| compound | space group | case | theory | K_0 [GPa] |
|---|---|---|---|---|
| InGaCl6 | C2 | - | rev-vdW-DF2 | 19 |
| Nb5Cd | Cmmm | - | r2SCAN meta-GGA | 159 |
| Pb8S5Se3 | C2/m | C2/m ordering, 46% unlike pairs | PET-OMat-S (machine-learned potential) | 49 |
| Mo4C3 | R-3m | - | r2SCAN meta-GGA | 276 |
| Al6Zn2HfLu3 | R3m | - | PET-OMat-S (machine-learned potential) | 89 |
| Tl6Zr | Fm-3m | keeping the ZrIn6 lattice | HSE06 hybrid DFT | 83 |
| Fe5Mn3 | I4/mmm | - | DFT (PBEsol) | 248 |
| Bi2Cd6Ti15As | Fmmm | - | PET-MAD-S 1.6 (machine-learned potential) | 100 |
| Ag7Ni | I4/mmm | - | MACE-MPA-0 (machine-learned potential) | 90 |
| CuSc | Pm-3m | keeping the ScAg lattice | PET-OMAD-S (machine-learned potential) | 51 |
| Ag8Ti | I4/mmm | - | DFT (PBEsol) | 119 |
| WRbCsO4 | I-4 | - | HSE06 hybrid DFT | 15 |